Simulation summary

| Crystal | Method | Remark | Result |
|---|---|---|---|
| Cu diffusion in fcc Au (bulk) | GGA-PBEsol | the same calculation in r2SCAN missed its lab check | energy of substitutional Cu relative to the lowest-energy Cu configuration there 0.00 eV; relative energy of the substitutional Cu–vacancy pair on Au sites, referenced to the most stable Cu state there 0.60 eV |
| Cu diffusion in fcc Rh (bulk) | GGA-PBEsol | the same calculation in r2SCAN missed its lab check | energy of substitutional Cu relative to the lowest-energy Cu configuration there 0.00 eV; relative energy of the substitutional Cu–vacancy pair on Rh sites, referenced to the most stable Cu state there 2.02 eV |